## TcNa4N3 [Cc]
r²SCAN results
n-type DOS effective mass: 8.3 m_0
effective density of states for electrons at T = 300 K: 6e+20 cm⁻³
energy separation to the next conduction band: 0.00 eV
effective mass (holes): 2.9 m_0
valence-band density-of-states effective mass: 6.8 m_0
effective DOS N_v (T = 300 K): 4.5e+20 cm⁻³

## PuRb3O4 [P2/c]
r²SCAN results
n-type DOS effective mass: 23 m_0
effective density of states for electrons at T = 300 K: 2.7e+21 cm⁻³
CB1–CB2 separation within the CBM spin channel: 0.05 eV
effective mass (holes): 12 m_0
valence-band density-of-states effective mass: 7.3 m_0
effective DOS N_v (T = 300 K): 4.9e+20 cm⁻³

## FeTb7I12 [R-3]
r2SCAN+rVV10 results
n-type DOS effective mass: 2.7 m_0
effective density of states for electrons at T = 300 K: 1.1e+20 cm⁻³
CB1–CB2 separation within the CBM spin channel: 0.00 eV
exchange splitting between the conduction band minima of the two spin channels: 0.05 eV
effective mass (holes): 1.8 m_0
valence-band density-of-states effective mass: 2.1 m_0

## C8H30N4O24Sc2 [P-1]
r2SCAN+rVV10 results
n-type DOS effective mass: 7.8 m_0
effective density of states for electrons at T = 300 K: 5.4e+20 cm⁻³
energy separation to the next conduction band: 0.02 eV
effective mass (holes): 15 m_0
valence-band density-of-states effective mass: 13 m_0
effective DOS N_v (T = 300 K): 1.2e+21 cm⁻³

## Bi(CO3)F [P-62m]
r²SCAN results
n-type DOS effective mass: 1.5 m_0
effective density of states for electrons at T = 300 K: 4.4e+19 cm⁻³
energy separation to the next conduction band: 0.80 eV
effective mass (holes): 3.6 m_0
valence-band density-of-states effective mass: 13 m_0
effective DOS N_v (T = 300 K): 1.1e+21 cm⁻³

## NaSbTeS [R3m]
r2SCAN+rVV10 results
n-type DOS effective mass: 0.32 m_0
effective density of states for electrons at T = 300 K: 4.5e+18 cm⁻³
energy separation to the next conduction band: 0.69 eV
effective mass (holes): 0.72 m_0
valence-band density-of-states effective mass: 3.9 m_0
effective DOS N_v (T = 300 K): 1.9e+20 cm⁻³

## CrNa2KF6 [P21/c]
r2SCAN+U results
n-type DOS effective mass: 30 m_0
effective density of states for electrons at T = 300 K: 4.1e+21 cm⁻³
CB1–CB2 separation within the CBM spin channel: 0.00 eV
exchange splitting between the conduction band minima of the two spin channels: 0.83 eV
effective mass (holes): 45 m_0
valence-band density-of-states effective mass: 20 m_0

## PaSr2K3O6 [C2/m]
r²SCAN results
n-type DOS effective mass: 15 m_0
effective density of states for electrons at T = 300 K: 1.4e+21 cm⁻³
energy separation to the next conduction band: 0.56 eV
effective mass (holes): 8.6 m_0
valence-band density-of-states effective mass: 15 m_0
effective DOS N_v (T = 300 K): 1.5e+21 cm⁻³

## C3H19NNa2O12P2 [P-1]
r2SCAN+rVV10 results
n-type DOS effective mass: 1.0 m_0
effective density of states for electrons at T = 300 K: 2.5e+19 cm⁻³
energy separation to the next conduction band: 0.71 eV
effective mass (holes): 14 m_0
valence-band density-of-states effective mass: 8.7 m_0
effective DOS N_v (T = 300 K): 6.4e+20 cm⁻³

## MnAlO5P [P21/c]
r2SCAN+U results
n-type DOS effective mass: 0.52 m_0
effective density of states for electrons at T = 300 K: 9.4e+18 cm⁻³
CB1–CB2 separation within the CBM spin channel: 0.99 eV
effective mass (holes): 19 m_0
valence-band density-of-states effective mass: 11 m_0
effective DOS N_v (T = 300 K): 9.4e+20 cm⁻³

## YSr2TlBr8 [P2/m]
r2SCAN+rVV10 results
n-type DOS effective mass: 13 m_0
effective density of states for electrons at T = 300 K: 1.2e+21 cm⁻³
energy separation to the next conduction band: 0.00 eV
effective mass (holes): 0.99 m_0
valence-band density-of-states effective mass: 1.4 m_0
effective DOS N_v (T = 300 K): 4e+19 cm⁻³

## Y3O4Br [Cmcm]
r²SCAN results
n-type DOS effective mass: 0.50 m_0
effective density of states for electrons at T = 300 K: 8.9e+18 cm⁻³
energy separation to the next conduction band: 0.43 eV
effective mass (holes): 2.4 m_0
valence-band density-of-states effective mass: 2.3 m_0
effective DOS N_v (T = 300 K): 9e+19 cm⁻³

## CaV2O6 [C2/m]
r²SCAN results
n-type DOS effective mass: 5.8 m_0
effective density of states for electrons at T = 300 K: 3.5e+20 cm⁻³
energy separation to the next conduction band: 0.10 eV
effective mass (holes): 3.0 m_0
valence-band density-of-states effective mass: 9.3 m_0
effective DOS N_v (T = 300 K): 7.1e+20 cm⁻³

## Rb2Y2NpO6 [C2/m]
r²SCAN results
n-type DOS effective mass: 9.1 m_0
effective density of states for electrons at T = 300 K: 6.9e+20 cm⁻³
CB1–CB2 separation within the CBM spin channel: 0.02 eV
effective mass (holes): 25 m_0
valence-band density-of-states effective mass: 15 m_0
effective DOS N_v (T = 300 K): 1.4e+21 cm⁻³

## C20H16N4O16Pr2 [P-1]
r2SCAN+rVV10 results
n-type DOS effective mass: 6.0 m_0
effective density of states for electrons at T = 300 K: 3.7e+20 cm⁻³
energy separation to the next conduction band: 0.02 eV
effective mass (holes): 46 m_0
valence-band density-of-states effective mass: 18 m_0
effective DOS N_v (T = 300 K): 1.9e+21 cm⁻³

## AuAgK2Cl6 [C2/m]
r2SCAN+rVV10 results
n-type DOS effective mass: 2.1 m_0
effective density of states for electrons at T = 300 K: 7.5e+19 cm⁻³
energy separation to the next conduction band: 3.55 eV
effective mass (holes): 0.70 m_0
valence-band density-of-states effective mass: 2.0 m_0
effective DOS N_v (T = 300 K): 6.9e+19 cm⁻³

## CoBa2O4 [Cmcm]
r2SCAN+U results
n-type DOS effective mass: 6.9 m_0
effective density of states for electrons at T = 300 K: 4.6e+20 cm⁻³
CB1–CB2 separation within the CBM spin channel: 0.02 eV
valence-band density-of-states effective mass: 23 m_0
effective DOS N_v (T = 300 K): 2.8e+21 cm⁻³
ΔE to next VB (same spin): 0.00 eV

## C7H7BBr2O4 [P-1]
r2SCAN+rVV10 results
n-type DOS effective mass: 6.2 m_0
effective density of states for electrons at T = 300 K: 3.9e+20 cm⁻³
energy separation to the next conduction band: 0.25 eV
effective mass (holes): 3.3 m_0
valence-band density-of-states effective mass: 3.7 m_0
effective DOS N_v (T = 300 K): 1.8e+20 cm⁻³

## PdTl2I2Br4 [C2/m]
r2SCAN+rVV10 results
n-type DOS effective mass: 0.64 m_0
effective density of states for electrons at T = 300 K: 1.3e+19 cm⁻³
energy separation to the next conduction band: 0.65 eV
effective mass (holes): 1.3 m_0
valence-band density-of-states effective mass: 1.9 m_0
effective DOS N_v (T = 300 K): 6.8e+19 cm⁻³

## Ir2Sr3O9 [R-3c]
r²SCAN results
n-type DOS effective mass: 15 m_0
effective density of states for electrons at T = 300 K: 1.5e+21 cm⁻³
CB1–CB2 separation within the CBM spin channel: 0.00 eV
effective mass (holes): 3.6 m_0
valence-band density-of-states effective mass: 11 m_0
effective DOS N_v (T = 300 K): 9e+20 cm⁻³

## Sr4GeN4 [P21/c]
r²SCAN results
n-type DOS effective mass: 0.33 m_0
effective density of states for electrons at T = 300 K: 4.7e+18 cm⁻³
energy separation to the next conduction band: 1.14 eV
effective mass (holes): 6.0 m_0
valence-band density-of-states effective mass: 5.0 m_0
effective DOS N_v (T = 300 K): 2.8e+20 cm⁻³

## Sn2NiFeNb2 [I-42d]
r²SCAN results
n-type DOS effective mass: 1.4 m_0
effective density of states for electrons at T = 300 K: 4.1e+19 cm⁻³
energy separation to the next conduction band: 0.00 eV
effective mass (holes): 1.7 m_0
valence-band density-of-states effective mass: 6.2 m_0
effective DOS N_v (T = 300 K): 3.9e+20 cm⁻³

## PbCm2Br2 [P-3m1]
r2SCAN+rVV10 results
n-type DOS effective mass: 0.75 m_0
effective density of states for electrons at T = 300 K: 1.6e+19 cm⁻³
CB1–CB2 separation within the CBM spin channel: 0.00 eV
effective mass (holes): 1.1 m_0
valence-band density-of-states effective mass: 1.9 m_0
effective DOS N_v (T = 300 K): 6.4e+19 cm⁻³

## AgRbCsAs [P21/m]
r2SCAN+rVV10 results
n-type DOS effective mass: 0.50 m_0
effective density of states for electrons at T = 300 K: 8.8e+18 cm⁻³
energy separation to the next conduction band: 0.26 eV
effective mass (holes): 2.6 m_0
valence-band density-of-states effective mass: 2.4 m_0
effective DOS N_v (T = 300 K): 9.4e+19 cm⁻³